MACE-MPA-0 (machine-learned potential) predicts that ZrHf2O (Cc) has a frequency of the lowest Γ-point optical mode (negative values denote imaginary frequencies) of 72.08 1/cm.